HSE06 gives Ca3As2P (P-62m) a formation energy of -1.20 eV/atom.